DFT results

L12 YAl3 in Pm-3m by r²SCAN (remark: without LO-TO splitting) -> ω_max(Γ) 303 cm-1
LiBeAs in P4/nmm, under biaxial strain of +2.25% in the (110) plane by SevenNet-0 (machine-learned potential) (remark: without LO-TO splitting) -> ω_max(Γ) 483 cm-1